DFT results

| formula | space group | method | average volume per atom [A^3/atom] |
|---|---|---|---|
| Sc4ZrAg5 | P4/mmm | MACE-MPA-0 (machine-learned potential) | 20.5 |
| InAl2PSb2 | Imm2 | MS-PBEl | 28.4 |